Task: estimate the LAK on r²SCAN geometries result for an O atom (bonded to 1 In, 1 Ga and 1 Zn; to 2 In, 1 Ga and 1 Zn without the defect; 3.12 Å from the defect) at an O vacancy (charge 0; the missing O was bonded to 2 In, 1 Ga and 1 Zn; nearest metals In at 1.9 Å, Zn at 2.0 Å, Ga at 2.0 Å, In at 2.1 Å and Zn at 3.3 Å) in glassy InGaZnO4 (remark: such values missed their lab check; a learned potential made the glass).
Answer: oxygen-17 quadrupolar coupling C_Q 4.37 MHz